Calculated properties

r²SCAN+rVV10 gives Bi1 Mn1 Rb1 Te3 (space group No. 11) a volume of 37 Å³/atom. DFT-r2SCAN predicts that Al1 Ni2 Tb2 (space group No. 71) has a volume of 19 Å³/atom.